crystal & space group & case & functional & result \\
\hline
orthorhombic In$_{2}$TeS$_{2}$ & Imm2, #44 & - & PBEsol+D3 & density of states within about 0.4 eV of the Fermi level 0.171 states/eV per atom \\
PAsO4 & Pnma & sheet, 3 layers & PBE+D3(BJ) & cleavage energy 0.90 J/m² \\
FeB-type titanium monosilicide & - & (010) surface plane, 5.4-Å-thick slab & LDA & density of states within about 0.2 eV of the Fermi level 0.618 states/eV per atom \\
orthorhombic PtNiGe$_{2}$ & Pmn2$_{1}$, #31 & (100) surface plane, 7.2-Å-thick slab & r²SCAN & work function 4.79 eV \\
WMoSe2Te2 & P3m1 & neutral W vacancy, 24-atom cell & PBE+D3(BJ) & mean outward shift of the defect site's first shell of neighbours -0.014 Å; largest shift of a host atom 0.339 Å \\
tetragonal Ga$_{2}$SbP & P-4m2, #115 & - & PET-MAD-S 1.6 (machine-learned potential) & elastic Debye temperature 312.9 K \\
orthorhombic Zn$_{3}$SO$_{2}$ & Cmc2$_{1}$, #36 & (110) surface plane, 10.4-Å-thick slab & PBE & ionization potential 6.36 eV \\
orthorhombic SnScInSe$_{4}$ & F222, #22 & - & PBE & density of states within about 0.4 eV of the Fermi level 0.248 states/eV per atom \\